First-principles data

Task: estimate the hybrid DFT (HSE06) result for B on Ga's site next to In on Ga's site in wurtzite GaN (P63mc) (charge +1, spin 1/2, about C1 symmetry, nucleus: N with 4 Ga at 1.95 Å, 2.98 Å from the atom with the most spin).
Answer: nitrogen-14 hyperfine interaction tensor eigenvalue closest to zero 1.76 MHz, nitrogen-14 hyperfine interaction tensor eigenvalue with the middle absolute value 1.80 MHz, principal ¹⁴N hyperfine coupling constant of largest magnitude 9.29 MHz and core contribution to A_iso(¹⁴N) -2.40 MHz

Q: What does hybrid DFT (HSE06) give for iridium on the aluminum site in AlN (aluminum nitride) (charge +1, spin 1/2, about C1 symmetry, nucleus: N with 3 Al at 1.89 to 1.92 Å and 1 Ir at 1.98 Å, 1.98 Å from the atom with the most spin)?
A: The nitrogen-14 hyperfine interaction tensor eigenvalue closest to zero is -1.91 MHz, the nitrogen-14 hyperfine interaction tensor eigenvalue with the middle absolute value is -4.32 MHz, the principal ¹⁴N hyperfine coupling constant of largest magnitude is 10.6 MHz and the core contribution to A_iso(¹⁴N) is -3.43 MHz.

Q: What does hybrid DFT (HSE06) give for a nitrogen vacancy defect paired with the hydrogen interstitial in c-boron nitride (charge +1, spin 1/2, about C3v symmetry, nucleus: N with 4 B at 1.54 to 1.56 Å, 2.21 Å from the atom with the most spin, mean of 3 alike)?
A: The nitrogen-14 hyperfine interaction tensor eigenvalue closest to zero is 3.17 MHz, the nitrogen-14 hyperfine interaction tensor eigenvalue with the middle absolute value is 3.25 MHz, the principal ¹⁴N hyperfine coupling constant of largest magnitude is 6.10 MHz and the core contribution to A_iso(¹⁴N) is -0.53 MHz.